Computed values

DFT-r2SCAN gives orthorhombic Zn3PdZr2 (Fmmm, orthorhombic) a distance between nearest zinc atoms of 2.55 angstrom, a shortest Pd–Zn bond length of 2.61 angstrom and a distance between nearest zirconium atoms of 2.83 angstrom.

DFT-r2SCAN predicts that monoclinic ScSbO4 (P2_1/c, monoclinic) has a C44 of 140 GPa, a C55 of 101 GPa, a C66 of 169 GPa, a C15 of 41.8 GPa, a C25 of -16.0 GPa and a C35 of 29.6 GPa.

DFT-r2SCAN predicts that monoclinic CoYbEu2C4 (C2/m, monoclinic) has a PDOS(E_F) of europium 5d orbitals per eV per atom of Eu of 0.33, a PDOS(E_F) of europium 4f orbitals per eV per atom of Eu of 0.66, a PDOS(E_F) of ytterbium 5d orbitals per eV per atom of Yb of 0.27, a PDOS(E_F) of ytterbium 4f orbitals per eV per atom of Yb of 1.27, a PDOS(E_F) of cobalt 3d orbitals per eV per atom of Co of 0.46 and a PDOS(E_F) of carbon 2p orbitals per eV per atom of C of 0.12.

DFT-HSE06 gives C4H20I8N2O4Sb2 (P21/c) a calculated smallest direct band-gap energy E_g,dir of 2.62 eV, a calculated E_gap with SO coupling of 2.28 eV and a calculated minimum vertical band gap in the presence of SOC of 2.28 eV.

DFT-r2SCAN gives Sr2Ag3Au (Cm) a C11 of 76.0 GPa, a C12 of 41.1 GPa, a C13 of 34.0 GPa, a C22 of 89.4 GPa, a C23 of 43.3 GPa and a C33 of 68.3 GPa.

DFT-r2SCAN predicts that TaCoAu2 (P4mm) has a log-log slope of magnetic moment versus volume of 0.58 and a bulk modulus under hydrostatic loading of 181 GPa.

DFT-r2SCAN gives tetragonal Pd2CaAs2 (I4/mmm, tetragonal) an imaginary dielectric function ε_2 (interband only) at 3 eV of 10 and an imaginary dielectric function ε_2 (interband only) at 5 eV of 6.2.

DFT-r2SCAN predicts that monoclinic CeNa3F7 (Cm, monoclinic) has a mean Na Bader volume of 8.6 Å³, a mean Ce Bader volume of 15.4 Å³ and a mean F Bader volume of 16.6 Å³.

r2SCAN+U gives CoMnAlO4 (P4122) a CBM effective mass of 4.80 m_e.

r2SCAN+U+rVV10 predicts that monoclinic VCaTlBr6 (C2/c, monoclinic) has a V-projected spin moment magnitude from a calculation with spin-orbit coupling of 1.86 Bohr magnetons and a total spin moment M_spin with spin–orbit coupling (SOC) of 2.00 μB per formula unit.

r2SCAN+rVV10 predicts that K4LaAc3Se8 (R-3m) has a shortest La–Se bond length of 3.05 angstrom, a shortest Ac–Se bond length of 3.11 angstrom and a shortest K–Se bond length of 3.34 angstrom.

DFT-r2SCAN gives CoPt2Al4 (R-3m) a shortest Pt–Al bond length of 2.53 angstrom and a shortest Co–Al bond length of 2.58 angstrom.